First-principles data

Crystal  Symmetry  Case  Functional  Remark  Result
Sr₅Ag₃  Fmmm  barium substituting for strontium (4-fold site), on 1 of 20 sublattice sites  r²SCAN  -  cell parameter a 11.93 angstrom; unit-cell parameter b 11.98 angstrom; unit cell dimension c 16.13 angstrom; average of the 4 shortest interatomic distances from the doping site 3.431 angstrom; ΔV/V (per-atom volumes) 0.597 %
ZrTaNb₂  P4/mmm  neutral vacancy on the zirconium sublattice, 32-atom cell, chemical potentials of the pure elements  PBEsol  -  defect formation enthalpy ΔHf 2.75 eV
SnSTe  R3m  neutral S vacancy (site 2 of 2), 24-atom cell, from the pure elements  LDA  doubtful: it includes the strain energy of another functional's geometry  defect formation enthalpy ΔHf 1.16 eV
InGa3As4  Pm  Ge substituting for As (site 3 of 4), 1 in 16  r2SCAN+D3(BJ)  -  ΔE_sub 1.39 eV
VPd₃  -  thin (111)-oriented layer, ~11 Å thick, outermost Pd replaced by Pt  rMS-RPBEl  -  density of electronic states g(E) within roughly 0.2 eV on either side of the Fermi level 0.908 states/eV per atom; spin polarization around the Fermi energy 47.88 %; highest spin moment of any atom 1.671 Bohr magnetons
PtSe2  -  Cl substituting for Se in a sheet, 12.5% Cl  PBEsol  -  theoretical largest spacing between adjacent energy levels near the Fermi level 0.892 eV; theoretical energy of the lowest unoccupied state relative to the highest occupied state 0.000 eV
FeNi₂GeO₆  R3  -  PBEsol+DMFT  -  maximum PM-phase persistent d-shell moment 4.660 Bohr magnetons; maximum equal-time d-shell moment 4.697 Bohr magnetons
B1 InSb  -  -  LAK  -  density of electronic states g(E) within roughly 0.4 eV on either side of the Fermi level 0.542 states/eV per atom
YSc₄N₅  I4/m  -  PBEsol  -  lowest zone-center optical phonon frequency (negative if imaginary) 200.7 cm-1
HfGaS  P4/nmm  neutral interstitial sulfur, 48-atom cell, chemical potentials of the pure elements  HSE06  doubtful: it includes the strain energy of another functional's geometry  defect formation enthalpy ΔHf 1.46 eV
LiAuH₂ (11-20) surface  R-3m  14.1 Å thin film  HSE12  -  ionization energy 5.39 eV
Sc₂TiB₆  P-31m  hafnium substituting for scandium, on 1 of 12 sublattice sites  PBEsol  -  density of electronic states g(E) within roughly 0.4 eV on either side of the Fermi level 0.254 states/eV per atom
Ba₂MgAs₂  Cmc2₁  -  r2SCAN+SOC  doubtful: it includes the strain energy of another functional's geometry  E_f -1.27 eV per atom
RbMnCl₂Br  I4/mcm  neutral vacancy on the rubidium sublattice, 40-atom cell, chemical potentials of the pure elements  r2SCAN+rVV10  -  defect formation enthalpy ΔHf 5.19 eV
PbSn₅Se₆ (010) surface  C2/m  6.3 Å thin film  PBEsol  -  WF 4.32 eV
Ba2As  Fm-3m  neutral Ba vacancy, 24-atom cell, As-rich  SOGGA  doubtful: it includes the strain energy of another functional's geometry  defect formation enthalpy ΔHf -0.30 eV
CoPtCu2  P4mm  -  LDA  doubtful: it includes the strain energy of another functional's geometry  E_f 0.02 eV per atom
Cu₂SiSe₃  Cc  -  HSE06  -  E_f -0.43 eV per atom
CoAlSi  P2₁/m  palladium substituting for cobalt, on 1 of 12 sublattice sites  HSE06  -  ΔE_sub -0.23 eV
Y₃Pt₂Ni  P2₁/m  neutral vacancy on the platinum sublattice (next to 2 Ni and 7 Y), cell size N_atoms = 24  optB88-vdW  -  density of electronic states g(E) within roughly 0.4 eV on either side of the Fermi level 0.704 states/eV per atom
Rb₃PoH  R-3m  neutral vacancy on the hydrogen sublattice, cell size N_atoms = 35  HSE06  -  theoretical largest spacing between adjacent energy levels near the Fermi level 1.659 eV; theoretical energy of the lowest unoccupied state relative to the highest occupied state 0.644 eV; net μ_spin per cell 1 Bohr magnetons; highest spin moment of any atom 0.020 Bohr magnetons
ZrSi2  C2/c  Mn substituting for Zr, 1 in 10  r²SCAN  -  cell parameter a 3.679 angstrom; unit-cell parameter b 14.81 angstrom; unit cell dimension c 3.651 angstrom; average of the 10 shortest interatomic distances from the doping site 2.753 angstrom; ΔV/V (per-atom volumes) -1.037 %
MoWIn₂O₈  P-1  -  r²SCAN  -  mean nearest-neighbour (NN) distance of molybdenum for a coordination number of 6 2.024 angstrom
Ir2CoGe4  C2/m  (110) surface, 9.8 Å film  SevenNet-l3i5 (machine-learned potential)  -  specific surface energy 1.13 J m⁻²